RPBE ΔSCF on r2SCAN+rVV10 geometries run on bare NiSi(010), in the setting Pnma, whose b is the shortest axis, surface Ni atom (bonded to H and 4 Si, and to Si of the adsorbate; 0.1 Å above the adsorbate-free surface's top heavy atom) beside reacted trisilylamine (split into H7NSi3 (on Ni and Si), H (on Si) and H (on Ni)), coverage 0.89 per nm² (remark: its lab check passed, but had no case like this; the thin slab distorts; the surface is metastable, as it has a lower form; other products may be lower) finished: ΔEB(Ni 2p3/2) relative to the substrate line = -0.48 eV